First-principles data

formula & space group & case & method & density of states within about 0.2 eV of the Fermi level [states/eV per atom] & mean Fermi velocity [10⁵ m/s] & mean in-plane stress, positive in tension [GPa] \\
\hline
titanium niobium nitride TiNbN2 & No. 123 & biaxially strained by -1.6% in the (001) plane & HSE06 & 0.312 & 11.30 & -14.89 \\